First-principles data

formula	symmetry	theory	absorption cross section per particle volume (C_abs/V) for a small sphere immersed in water, 400 to 700 nm [μm²/μm³]	absorption cross section per particle volume (C_abs/V) for a small sphere immersed in water, 700 to 1350 nm [μm²/μm³]
Mg2Zr	C2/m, No. 12	r²SCAN	13	4.4